First-principles data

crystal  space group  functional  result  experiment
CaPbFeGaO5  P212121  r2SCAN+U  ρ 6.34 g/cm³; decomposition energy (negative if stable) 47 meV/atom  -
SmPt2Ge  Pnma  DFT (LDA)  ρ 14.22 g/cm³; density of states at the Fermi level 0.35 per eV per atom  -
Zr3Co4Si4  Immm  DFT (r2SCAN)  ρ 6.64 g/cm³; decomposition energy (negative if stable) 11 meV/atom; cohesive energy 5.74 eV atom⁻¹; density of states at the Fermi level 0.43 per eV per atom  -
2H-silicon carbide  -  DFT (r2SCAN)  ρ 3.22 g/cm³; cohesive energy 6.44 eV atom⁻¹  density 3.2 g/cm³ (2H wurtzite, single crystal, X-ray density, X-ray diffraction); SiC (phase not stated): cohesive energy 1230 kJ/mol, or 6.374 eV per atom
GaSi3C3N  Pmm2  DFT (r2SCAN)  ρ 4.03 g/cm³; decomposition energy (negative if stable) 64 meV/atom; cohesive energy 5.94 eV atom⁻¹  -
CaNb2O4  Cmm2  DFT-PBEsol  ρ 5.56 g/cm³  -
Ni3MnO4  Pm-3m  r2SCAN+U  ρ 6.37 g/cm³; decomposition energy (negative if stable) 41 meV/atom  -
Ba2CaZn2  I4/mmm  DFT (r2SCAN)  ρ 4.21 g/cm³; cohesive energy 1.97 eV atom⁻¹; density of states at the Fermi level 0.88 per eV per atom  -
Cr2TiO8  P213  r2SCAN+rVV10  ρ 2.98 g/cm³; decomposition energy (negative if stable) 12 meV/atom; cohesive energy 5.35 eV atom⁻¹  -
titanium monoxide (TiO)  C2/m  DFT (r2SCAN)  ρ 4.88 g/cm³; cohesive energy 6.49 eV atom⁻¹; density of states at the Fermi level 0.352 per eV per atom  TiO (cubic, Fm-3m): density 4.95 g/cm³ (298 K); TiO (phase not stated): cohesive energy 1238.8 kJ/mol (enthalpy of atomisation at 298.15 K)
MgSe  P4/nmm  r2SCAN+rVV10  ρ 3.61 g/cm³; decomposition energy (negative if stable) 157 meV/atom; cohesive energy 3.58 eV atom⁻¹  MgSe (phase not stated): cohesive energy 662 kJ/mol (heats of formation); MgSe (rock salt, Fm-3m): density 4.2 g/cm³
Cs2Zn13Al2  P321  r2SCAN+rVV10  ρ 5.17 g/cm³; cohesive energy 1.80 eV atom⁻¹; density of states at the Fermi level 0.312 per eV per atom  -